HISS run on ordered Ta0.5Nb0.5As0.25P1.75 in P1, No. 1 finished: alloy formation enthalpy from the Cm parent compounds TaNbAs4 and TaNbP4 = 8.439 meV/atom